Within r2SCAN+rVV10, adsorbed BF3 on amorphous Al2O3 at an OH coverage of 7.2 groups per nm² (0.90 intact molecules per nm²) (remark: one small patch, and a learned potential made the glass; the surface is metastable, as it has a lower form; a bond of the surface opens) is found to have a shortest bond from adsorbate B to surface O of 1.53 Å, a shortest hydrogen bond (O-H···F, from the surface's H to the acceptor) of 2.03 Å and a largest change in B-F bond length on adsorption of 0.107 Å. one Na atom on suspended single-layer 1H-WS2 with two vertically aligned S vacancies, one per face (at its landing site) was studied in r2SCAN+rVV10 (remark: this method missed its lab check), where its distance from the sheet's mid-plane equals 2.85 Å. The reaction [C6H6N]* + Ru(C6H6)(chd) → [C6H6N]Ru(C6H6)* + chd (Ru(C6H6)(chd) = (benzene)(1,3-cyclohexadiene)ruthenium) at a full inhibitor layer of aniline (bound by aniline → C6H6N* + ½ H2; 4.5 per nm²), less one molecule per cell, on bare TiN(100) (1.78 nm² cell, gas at 10 Pa) was studied in transition-state theory on optB88-vdW//r2SCAN+rVV10 (remark: not checked against measurements; an unconfirmed saddle; its electronic state is in doubt; with estimated vibrations), where its Arrhenius activation energy of the reaction from the adsorbed state (250 °C) equals 2.36 eV, its log10 of the rate constant of the reaction from the adsorbed state in s⁻¹ (250 °C) equals -9.7 and its log10 of the reaction probability per collision (250 °C) equals -20.4. the F⁻ + GaF2(C2H4)⁺ ion-pair channel of gas-phase GaF3(C2H4) under electron impact was studied in B2GP-PLYP-D3(BJ)//ωB97X-D3(BJ) (remark: not checked against measurements), where its thermochemical threshold energy at 0 K equals 9.55 eV. Within r2SCAN+rVV10, Pca2₁ ZrO2 with Al on 3.12% and Ta on 3.12% of the cation sites (zero stress, one Zr30AlTaO64 SQS supercell, coherent switching path through the t-phase) (remark: not checked against measurements) is found to have a switching barrier of 30.7 meV per formula unit, an energy of the reversed state relative to the start, with the dopants left in place of 0.0 meV per formula unit and a spontaneous polarization (half the charge switched along c) of 50.9 μC/cm². Within ωB97M-V/SMD//B3LYP-D4 with 12 explicit outer waters and a learned potential's vibrations, the aqueous conversion of [Ni(C3H2O4)(OH)(H2O)3]⁻ (octahedral, triplet, ligand bound by 2 carboxyl O) to [Ni(C3H2O4)(OH)(H2O)4]⁻ (octahedral, triplet, ligand bound by 1 carboxyl O) (balanced by liquid water; ligand, in any protonation state: malonate) (remark: not checked against measurements; unsure by about 10 kJ/mol) is found to have a standard Gibbs energy change at 25 °C of 0.0 kJ/mol. Within a collision-limit estimate on CCSD(T)//PBE0-D3(BJ), the gas-phase reaction TiEt(OMe)3 → TiEt(OMe)2 + OMe (remark: not checked against measurements) is found to have a log10 of an upper bound on the high-pressure rate constant in s⁻¹ (200 °C) of -29.3, a log10 of an upper bound on the high-pressure rate constant in s⁻¹ (300 °C) of -20.8 and a log10 of an upper bound on the high-pressure rate constant in s⁻¹ (400 °C) of -14.7. Within optB86b-vdW on r2SCAN geometries, Co on N's site in ZrN [Fm-3m] (remark: not checked against measurements) is found to have a solution energy (against bulk Co and N2) of 5.16 eV. Within PBE0-D3(BJ) on r2SCAN+rVV10 geometries, one HCl molecule in organosilicate glass (SiCOH) with two methyl groups to three Si (modelled as Si27C18O45H54) (remark: not checked against measurements; the glass is a bond-switching model; in some cells one of the path's saddles is unconfirmed, so the barrier may be too low, or a lower path may be missing, or the top is approximate, as no saddle converged, or what the saddle joins is unconfirmed) is found to have a barrier to permeation (highest point of the easiest path through the glass, relative to the free gas, median over 5 cells) of 0.05 eV and a barrier to diffusion (highest point of the easiest path through the glass, relative to the lowest site, median over 5 cells) of 0.48 eV. A Ga atom (neighbours O at 1.89, 1.92, 2.04 and 2.05 Å; H at 1.62 Å; nearest metal Ga at 3.09 Å; 1.62 Å from the defect) at an O vacancy holding one H (charge +1; as H on metal; the missing O was bonded to 1 In and 2 Ga; nearest metals Ga at 1.8 Å, In at 2.2 Å, Ga at 2.3 Å, Ga at 3.4 Å and Ga at 3.7 Å) in amorphous In-Ga oxide (In:Ga = 1:5) was studied in r²SCAN (remark: not checked against measurements; a learned potential made the glass; without the cell's charged background, about 0.2 eV higher per unit of positive charge; with the core hole its sign may differ), where its initial-state Ga 1s binding-energy shift (relative to its element's mean in the defect-free film) equals 0.35 eV and its initial-state Ga 1s binding-energy shift (relative to the same atom without the defect) equals 0.33 eV. CCHCH2CHCCH2CH2CHO* + O* -> CCHCH2CHCCH2CH2CO* + OH* on Ir (111) was studied in harmonic transition-state theory on rev-vdW-DF2 (remark: this method missed its lab check on barriers), where its log10 of the forward rate constant in s⁻¹ (200 °C, per site at unit coverages) equals 7.4, its log10 of the forward rate constant in s⁻¹ (300 °C, per site at unit coverages) equals 8.4, its log10 of the forward rate constant in s⁻¹ (400 °C, per site at unit coverages) equals 9.2 and its log10 of the backward rate constant in s⁻¹ (300 °C, per site at unit coverages) equals 3.0. Within r2SCAN+rVV10, Zn+Hf co-substituted rocksalt AlN (cation-site fractions: 4.17% Zn, 4.17% Hf) (stress-free, Al44Zn2Hf2N48 SQS supercell, one configuration) is found to have a mean Bader charge of Al of 2.54 e, a mean Bader charge of Hf of 2.42 e, a mean Bader charge of Zn of 1.21 e and a mean Bader charge of N of -2.48 e.